First-principles data

the aqueous cleavage of the Si-Si bond of SiH3-SiH3 (a cluster model of silicon) by F⁻, 2 further explicit waters, etchant at 1 mol/L, associative path / ωB97M-V/SMD//B3LYP-D4 (remark: this method missed its lab check) / Gibbs energy of the product complex relative to the separated reactants (25 °C) -51.7 kJ/mol
the aqueous cleavage of the Ti-N bond of Ti(OH)3-NHTi(OH)3 (a cluster model of the oxidised surface of a nitride of Ti) by HF2⁻, 3 further explicit waters, etchant at 1 mol/L, a path on which the metal first binds the new group / ωB97M-V/C-PCM//B3LYP-D4 (remark: this method missed its lab check; includes the metal's uptake of water; the metal may hold too few waters; forms with a further bridge, which can be much lower, were left out) / Gibbs energy of the product complex relative to the separated reactants (25 °C) -156.2 kJ/mol
cleavage of the Si(OH)$_{2}$-Si back bond (the Si-Si bond) by aqueous HF$_{2}$⁻ and NH$_{4}$⁺ on an edge of a ten-atom Si cluster capped with H, representing a Si(100) face, associative reaction path, 1 M etchant as a preformed complex, 3 added explicit waters / r2SCAN-D4/SMD//B3LYP-D4 (remark: this method missed its lab check) / Gibbs energy of the product complex relative to the separated reactants (25 °C) -79.4 kJ/mol
wet-etch step in which aqueous F⁻ breaks the Si-Ge bond of the SiGe cluster model Si(GeH$_{3}$)(OH)$_{2}$-GeH$_{3}$, 1 extra explicit H2O, 1 M etchant, associative mechanism / ωB97M-V/SMD//B3LYP-D4 (remark: this method missed its lab check; with so few waters the separated reactants lie too high, so the etchant seems too reactive) / Gibbs energy of the product complex relative to the separated reactants (25 °C) -97.1 kJ/mol
cleavage of the Ge–O bond by H$_{3}$PO$_{4}$ in water for the Ge(OH)$_{3}$-OGe(OH)$_{3}$ cluster model of GeO$_{2}$, 1 extra explicit H2O, 1 M etchant, associative mechanism / ωB97M-V/SMD//B3LYP-D4 (remark: this method missed its lab check) / Gibbs energy of the product complex relative to the separated reactants (25 °C) 6.8 kJ/mol
the aqueous cleavage of the Sn-O bond of Sn(OH)3-OSn(OH)3 (a cluster model of SnO2) by HF2⁻, 3 further explicit waters, etchant at 1 mol/L, a path on which the metal first binds the new group / ωB97M-V/SMD//B3LYP-D4 (remark: this method missed its lab check; includes the metal's uptake of water; the metal may hold too few waters; forms with a further bridge, which can be much lower, were left out) / Gibbs energy of the product complex relative to the separated reactants (25 °C) -134.7 kJ/mol
the aqueous cleavage of the Ge-Ge bond of Ge(GeH3)(OH)2-GeH3 (a cluster model of germanium) by OH⁻, 1 further explicit water, etchant at 1 mol/L, associative path / LC-ωPBE-D3(BJ)/SMD//B3LYP-D4 (remark: this method missed its lab check; with so few waters the separated reactants lie too high, so the etchant seems too reactive) / Gibbs energy of the product complex relative to the separated reactants (25 °C) -10.5 kJ/mol
Si-Si bond rupture of Si(OH)$_{2}$-Si under attack by F⁻ (with NH$_{4}$⁺) in aqueous solution, on an edge of a ten-atom cage of silicon with H caps, as on a (100) face (cluster model), associative reaction path, 1 M etchant as a preformed complex, 3 added explicit waters / ωB97M-V/C-PCM//B3LYP-D4 (remark: this method missed its lab check) / Gibbs energy of the product complex relative to the separated reactants (25 °C) -64.8 kJ/mol
the aqueous cleavage of the Si-Ge bond of SiH2(OH)-GeH3 (a cluster model of SiGe) by HF2⁻ with NH4⁺, 3 further explicit waters, etchant at 1 mol/L, its parts already together, associative path / PBE0-D3(BJ)/SMD//B3LYP-D4 (remark: this method missed its lab check) / Gibbs energy of the product complex relative to the separated reactants (25 °C) -72.5 kJ/mol
hydrolysis of the Si–O bond in the SiO$_{2}$ cluster model Si(OSiH$_{3}$)(OH)$_{2}$-OH by H2O in aqueous solution, associative route in pure H₂O, 3 explicit waters in addition to the reactants / ωB97M-V/C-PCM//B3LYP-D4 (remark: this method missed its lab check) / Gibbs energy of the product complex relative to the separated reactants (25 °C) 8.2 kJ/mol
cleavage of the In–Sb bond by H$_{3}$PO$_{4}$ in water for the In(OH)$_{2}$(H$_{2}$O)-SbH$_{2}$ cluster model of InSb, 3 extra explicit H2O, [etchant] = 1 M, incoming ligand coordinates to the metal first / ωB97M-V/SMD//B3LYP-D4 (remark: this method missed its lab check; includes the metal's uptake of water; the metal may hold too few waters) / Gibbs energy of the product complex relative to the separated reactants (25 °C) -11.4 kJ/mol
the aqueous oxidation of the In-P bond of In(OH)2(H2O)-PH2 (a cluster model of InP) by H2O2, no further explicit waters, etchant at 1 mol/L, multistep oxidation / LC-ωPBE-D3(BJ)/SMD//B3LYP-D4 (remark: this method missed its lab check; includes the metal's uptake of water; the metal may hold too few waters) / Gibbs energy of the product complex relative to the separated reactants (25 °C) -324.7 kJ/mol
cleavage of the Mo–O bond by HF in water for the MoO$_{2}$(OH)-OMoO$_{2}$OH cluster model of MoO$_{3}$, 6 extra explicit H2O, [etchant] = 1 M, incoming ligand coordinates to the metal first / ωB97M-V/C-PCM//B3LYP-D4 (remark: this method missed its lab check; includes the metal's uptake of water; the metal may hold too few waters; forms with a further bridge, which can be much lower, were left out) / Gibbs energy of the product complex relative to the separated reactants (25 °C) -17.3 kJ/mol
aqueous cleavage of the Si-Ge bond of Si(OH)2-Ge on an edge of a ten-atom cage cut from silicon and capped with H, as on a (100) face, with Si elsewhere (a cluster model of SiGe) by F⁻, 3 extra explicit H2O, [etchant] = 1 M, associative pathway / ωB97M-V/SMD//B3LYP-D4 (remark: this method missed its lab check) / Gibbs energy of the product complex relative to the separated reactants (25 °C) -49.3 kJ/mol
Al-O bond breaking by aqueous HF/H$_{3}$O⁺ etchant in the Al(OH)$_{2}$(H$_{2}$O)-OSi(OH)$_{3}$ cluster model of Al silicate, 1 M pre-complexed etchant, +3 explicit H2O, new metal-ligand bond forms first / LC-ωPBE-D3(BJ)/SMD//B3LYP-D4 (remark: this method missed its lab check; includes the metal's uptake of water; the metal may hold too few waters; forms with a further bridge, which can be much lower, were left out) / Gibbs energy of the product complex relative to the separated reactants (25 °C) -68.8 kJ/mol
aqueous cleavage of the Sn-O bond of Sn(OH)3-OSn(OH)2CH3 (a cluster model of a tin-oxo resist) by water, neat H₂O, hydrolytic route, 3 added explicit H₂O / ωB97M-V/SMD//B3LYP-D4 (remark: this method missed its lab check; includes the metal's uptake of water; the metal may hold too few waters; forms with a further bridge, which can be much lower, were left out) / Gibbs energy of the product complex relative to the separated reactants (25 °C) -41.5 kJ/mol